GaNiMg2O6 in R3 (in the Mg2PtGaO6 lattice) was studied in r²SCAN, where its spin polarisation in the vicinity of the Fermi level equals -98.07 % and its maximum local spin moment equals 0.194 μB.